## Sc6SnGeS4 (C2/m)
HSE12s results
remark: doubtful: it includes the strain energy of another functional's geometry
energy of mixing ΔE_mix (reference states: Sc3GeS2 and Sc3SnS2, both in space group P-3m1): 33.12 meV/atom